First-principles data

DFT (r2SCAN) predicts that a 2D form of monoclinic SnTi2ZrTe8 [No. 10] (1L) has an electronic density of states near the Fermi level (within about 0.2 eV) of 0.357 states/eV per atom.
HSE06+D3(BJ)-ATM predicts that a sheet of WSe2 has an E_vac − E_CBM of 3.27 eV.
DFT (PBE) gives monoclinic Ti2SiTe6 [No. 12] a smallest interatomic separation of 2.720 angstrom.
r²SCAN+D3(BJ) predicts that hexagonal MoSSe [No. 187] has an a-axis length of 3.232 angstrom and a c of 12.68 angstrom.
rSCAN gives an As substitutional on Ge (next to 2 Si and 2 Sn) in orthorhombic SnSi3Ge4 [No. 25] (6.25% As doping) a computed largest gap near EF of 0.283 eV and a computed energy separation between the highest filled and lowest empty states of 0.000 eV.
DFT (PBEsol) gives the (010) surface of AuCuSn2 [Imm2] (5.3 Å film) a surface energy of 1.12 J m-2.
rVV10 gives monoclinic NbTaS4 [No. 10] a volume per atom of 20.0 Å³/atom.
DFT (PBE) predicts that a Zr substitutional on vanadium in trigonal VTaC [No. 164] (1/8 substitution) (remark: doubtful: it includes the strain energy of another functional's geometry) has a ΔE_sub of 0.33 eV.
rev-vdW-DF2 gives a 2D form of monoclinic Pt2SSe3 [No. 8] (2-layer) (remark: doubtful) an E_vac − E_CBM of 5.15 eV.
DFT (LDA) gives a neutral O vacancy in Au2O in the cuprite structure (Au-rich case, periodic cell with 24 atoms) (remark: doubtful: it includes the strain energy of another functional's geometry) a defect formation enthalpy ΔHf of 1.19 eV.
DFT (PBE) predicts that the (010) surface of CoNiCu [Imm2] (8.8 Å film) has an electron work function of 4.44 eV.
DFT (PBE) gives monoclinic Al3Cu4AgPt2 (010) [No. 8] (d_slab = 4.2 Å) (remark: doubtful) an electronic density of states near the Fermi level (within about 0.2 eV) of 0.337 states/eV per atom.
WC gives a Bi substitutional on Si (next to 3 Ge, 3 Mo, 2 Si and 2 W) in tetragonal Mo3WGe4Si4 [No. 99] (1/8 substitution) an electronic density of states near the Fermi level (within about 0.4 eV) of 0.248 states/eV per atom.
DFT (PBEsol) gives GaAlO3 [Cm] a volume per atom of 10.1 Å³/atom.
DFT (LDA) gives a neutral As vacancy (site 1 of 3) in trigonal In6PAs3Sb2 [No. 156] (relative to the pure elements, supercell of 36 atoms) (remark: doubtful: it includes the strain energy of another functional's geometry) a defect formation enthalpy ΔHf of 0.63 eV.
DFT (LDA) gives rhombohedral Zn2AsBr (11-20) [No. 160] (d_slab = 4.1 Å) an IP of 5.94 eV.
MACE-MPA-0 (machine-learned potential) predicts that a neutral interstitial H atom in triclinic SiO2 [No. 1] (Si-rich case, periodic cell with 24 atoms) has a defect formation enthalpy ΔHf of 2.17 eV.
DFT (PBE) predicts that anti-rutile Ti2N (001) (d_slab = 9.1 Å) has a computed electronic band gap of 0.00 eV.
optB86b-vdW gives triclinic In4Te3S3 [No. 1] (remark: doubtful: it includes the strain energy of another functional's geometry) an excess enthalpy over a mechanical mixture of Imm2 In2S3 and Imm2 In2Te3 of 20.91 meV per atom.
DFT (r2SCAN) gives a sheet of WMoO6 [Pmn21] (1 layer) (remark: doubtful: it includes the strain energy of another functional's geometry) a formation energy from the elements of -2.13 eV/atom.
DFT (PBEsol) predicts that a neutral Ge vacancy (site 4 of 9) in rhombohedral Ge9Sn [No. 160] (30 atoms per supercell) has an average displacement of first-nearest-neighbor atoms away from the defect site of -0.400 angstrom and a maximum atomic displacement in the host lattice of 0.714 angstrom.
DFT (r2SCAN) predicts that tetragonal GeSi2C2Sn [No. 119] has a volume per atom of 15.4 Å³/atom.
r²SCAN+D3(BJ) gives monoclinic Mo2Ta2HfC5 (110) [No. 12] (d_slab = 11.9 Å) an electron work function of 4.02 eV.
DFT (r2SCAN) gives monoclinic SnSi4 [No. 12] a ρ_calc of 3.381 g/cc, a mean NN distance of 2.395 angstrom, an a-axis length of 13.28 angstrom, a length of lattice vector b of 3.997 angstrom, a c of 9.800 angstrom and a conventional-cell β of 119.2 degrees.